PBEsol run on Al2GaN3 in I4/mmm, tetragonal, -0.75% biaxial strain in the (100) plane finished: VRH Poisson's ratio = 0.196, polycrystalline longitudinal elastic wave velocity vl = 10.04 km s⁻¹, polycrystalline transverse sound velocity = 6.178 km s⁻¹, ΘD (elastic) = 991.2 K